Calculated properties

Calculations on lateral Be diffusion within the coincidence-lattice interface of Rh(111) on Ti-terminated TiN(111) (16:13 supercell match, relative rotation 13.9°, with the strain (-0.4% and -0.4%) applied to TiN) with GGA-PBEsol (remark: the same calculation in r2SCAN missed its lab check; an idealized interface; metastable, as the host can rebuild around the defect) yield an Em(Be_Rh–V_Rh) along [-101] of 1.73 eV and an Em(Be_Rh–V_Rh) along [1-21] of 1.73 eV.